Computed values

r2SCAN+rVV10 run on clean (110) surface of NiAl, surface Al atom (bonded to 6 Ni and 2 Al, and to O of the adsorbate; 0.2 Å above the adsorbate-free surface's top heavy atom) beside intact adsorbed EtCOOH, θ = 1.08 nm⁻² finished: shortest Al–Ni bond = 2.51 Å, length of the longest aluminum–nickel bond = 2.69 Å, min. Al-Al bond distance = 2.87 Å, maximum Al–Al bond length = 2.89 Å, Al(surface)-O(adsorbate) bond distance = 1.92 Å